First-principles data

| formula | symmetry | theory | ΔH_f [eV per atom] |
|---|---|---|---|
| orthorhombic Ga2Si | Pmna, No. 53 | r2SCAN meta-GGA | 0.05 |